Computed values

crystal & system & method & calculated band gap (at the transition state) [eV] \\
\hline
wurtzite GaN co-doped with Zn (12.5% of cation sites) and Ge (12.5% of cation sites) & stress-free, one quasi-random Ga36Zn6Ge6N48 cell, uniform polarization reversal through the layered hexagonal structure & HSE06 on r2SCAN+rVV10 geometries & 2.05 \\